First-principles data

DFT (PBEsol) predicts that Sn$_{4}$P$_{7}$N (R3) has a mean atomic volume of 19.6 Å3/atom.